First-principles data

formula & case & theory & remark & result \\
\hline
amorphous Si3N4 with 4.3 NH2 and 4.3 NH per nm² & reaction N-H* + ZrCp(NMe2)3 → N-Zr(C5H5)(NMe2)2* + HNMe2 (ZrCp(NMe2)3 = (cyclopentadienyl)tris(dimethylamido)zirconium), 1.16 nm² cell & HSE06-D3(BJ)//r2SCAN+rVV10 & not checked against measurements; its edge-sharing tetrahedra may be unusually reactive; one patch of a glass that a learned potential made; the slab has a lower form & energy of the adsorbed products relative to the separated reactants -1.22 eV; reaction energy to the fully separated products, referenced to the separated reactants -1.05 eV; product desorption energy 0.17 eV \\
reaction Ru(Cp)* + O* → Ru(cyclo[CCHCHCHCH])* + OH* on Ru(0001) & - & RPBE//rev-vdW-DF2 & this method puts whole depositions too far uphill & energy change of the surface reaction, each species adsorbed on its own 1.23 eV \\
hydrogen transfer from CH2CCHCC* to the Sc/Si-terminated ScSi(010) surface (c < a < b axis convention) to give CHCCHCC* and H* & - & optB88-vdW//rev-vdW-DF2 & not checked against measurements & energy change of the surface reaction, each species adsorbed on its own 0.11 eV \\
Nb(cyclo[CCHCHCHCH])* dissociation on Si-terminated NbSi2(10-12) (forming Nb* + cyclo[CCHCHCHCH]*) & - & rev-vdW-DF2 & this method puts whole depositions too far uphill; the surface itself rearranges & energy change of the surface reaction, each species adsorbed on its own 1.46 eV \\
bare W(110) slab & reaction [C6H5N]H* + Hf(MeCp)2Me(OMe) → [C6H5N]Hf(MeCp)2(OMe)* + CH4 (Hf(MeCp)2Me(OMe) = methoxo(methyl)bis(methylcyclopentadienyl)hafnium) at a full inhibitor layer of aniline (bound by aniline → C6H6N* + ½ H2; 2.0 per nm²), 1.48 nm² cell & rev-vdW-DF2//r2SCAN+rVV10 & not checked against measurements & energy of the adsorbed products relative to the separated reactants -1.78 eV; reaction energy to the fully separated products, referenced to the separated reactants -1.55 eV \\
elementary step CHCHCHCCH* + * → CHCHCHC* + CH* on Si-terminated CoSi2(111) & - & optB88-vdW//rev-vdW-DF2 & not checked against measurements & energy change of the surface reaction, each species adsorbed on its own 1.55 eV \\
biaxially strained (+1.5%) clean Si(001)-(2×1) & reaction As (second layer) + Si (top layer) → As (top layer) + Si (second layer) (direct exchange between the top two layers; the two bonded atoms swap places directly, with no adatom or vacancy to help), 2.44 nm² cell & rev-vdW-DF2//r2SCAN+rVV10 & not checked against measurements; a bare dimer is flat rather than buckled in some state; on this stretched face a flat dimer may be lower & energy of the products relative to the reactants -0.66 eV \\
hydroxylated α-Al2O3(0001) surface (15.3 bridging OH nm⁻²) & reaction O-H* + (O)2HfCl2* → (O)3HfCl* + HCl (later ligand exchange; following O-H* + HfCl4 → O-HfCl3* + HCl and then O-H* + O-HfCl3* → (O)2HfCl2* + HCl; the grafted Hf is bonded to two O and two OH of the surface), 1.37 nm² cell & r2SCAN+rVV10 & not checked against measurements & reaction energy ΔE_r to the isolated products 1.30 eV; overall reaction energy to separated products, best site found 1.24 eV; E_rxn, adsorbed final state, no desorption 0.96 eV; E_des of the gaseous product 0.34 eV \\
dissociation of adsorbed SiF3 into adsorbed SiF2 and F on Ni/Si-terminated NiSi(010) (b < a < c setting) & - & RPBE//rev-vdW-DF2 & not checked against measurements & energy change of the surface reaction, each species adsorbed on its own -0.25 eV \\
Si0.5Ge0.5(100)-(2×1), with one H on each dimer atom & etch step F2(g) → F (on a further Si) + F (on the site's own Si and its neighbour Ge), with the surface's Si-Ge (the named bond) parted (the first reaction of F2 near the Si-Ge dimer bond of (*Ge)(*GeH)(*Si)SiH), at a site where one Si atom starts bonded to H at 1.49, Si at 2.36, Ge at 2.40, Ge at 2.45 Å, 1.22 nm² cell & r2SCAN+rVV10 & not checked against measurements; one random arrangement of the alloy & ΔE from the separated reactants to the product -6.00 eV \\
bare TiN(100) & reaction Ru(dmbd)(CO)3 → Ru(CO)3* + dmbd* (Ru(dmbd)(CO)3 = tricarbonyl(2,3-dimethylbutadiene)ruthenium) at a full inhibitor layer of trimethoxy(propyl)silane (bound by Si(nPr)(OMe)3 → SiC5H13O2* + CH3O*; 1.7 per nm²), less one molecule per cell,, 1.78 nm² cell & r2SCAN+rVV10 & not checked against measurements; its electronic state is in doubt & energy of the adsorbed products relative to the separated reactants -2.02 eV \\
amorphous TiO2 surface with an OH density of 4.1 nm⁻² & reaction MoCl5 → MoCl4* + Cl* at a full inhibitor layer of trimethoxy(propyl)silane (bound by Si(nPr)(OMe)3 + H* → SiC5H13O2* + CH4O; 2.0 per nm²), 1.46 nm² cell & optB88-vdW//r2SCAN+rVV10 & not checked against measurements; one patch of a glass that a learned potential made & energy of the adsorbed products relative to the separated reactants -1.54 eV \\
cyclo[C(CHCH)CCHCHCH](ads) + O(ads) → cyclo[C(CCH)CCHCHCH](ads) + OH(ads) on Ir(211) & - & rev-vdW-DF2 & not checked against measurements & energy change of the surface reaction, each species adsorbed on its own -0.05 eV \\
CH3CHCH* dissociation to CH3CCH* + H* at the (0001) surface of cobalt & - & r2SCAN+rVV10//rev-vdW-DF2 & not checked against measurements & energy change of the surface reaction, each species adsorbed on its own -0.89 eV \\
cleavage of adsorbed SiBr3CH3 into adsorbed SiBr2CH3 and one Br adatom on the Si-terminated (021) face of TiSi2 in the C49 structure (lattice constants ordered a < c < b) & - & r2SCAN+rVV10//rev-vdW-DF2 & not checked against measurements & energy change of the surface reaction, each species adsorbed on its own -1.37 eV \\
the reaction Mo(N(CH3)2)2* + O* → Mo(CH3NCH2)(N(CH3)2)* + OH* on Mo(111) & - & RPBE//rev-vdW-DF2 & this method puts whole depositions too far uphill & energy change of the surface reaction, each species adsorbed on its own 0.41 eV \\